Computed values

Ti5AuGa2 (I4/mcm, tetragonal), 197Au Mössbauer spectrum by DFT (r2SCAN) -> Au quadrupole splitting 0.71 mm/s, principal EFG component Vzz at the Au site 6.59 ×10²¹ V/m², Au quadrupolar asymmetry parameter ηQ 0.37
SrCuAuSn2 (I-4m2, tetragonal) by DFT (r2SCAN) -> principal EFG component Vzz at the Au site -2.73 ×10²¹ V/m², Au quadrupolar asymmetry parameter ηQ 0.00, absolute value of the nuclear quadrupole coupling constant of gold 36.1 MHz, highest ν_NQR(Au) 18.1 MHz
K (110) in contact with BaF2 (111) (fluorite structure) by r2SCAN+rVV10 (remark: this method failed a lab check: a work of adhesion's change between two substrates) -> contact angle 54 deg
C6H8O4Zn (P-1), electrons by r2SCAN + spin-orbit coupling (remark: The electrons are so heavy that they may hop rather than move in bands, which the calculation assumes) -> maximum S²σ/τ at 600 K 12 ×10¹⁰ W/(m K² s), maximum S²σ/τ at 900 K 13 ×10¹⁰ W/(m K² s)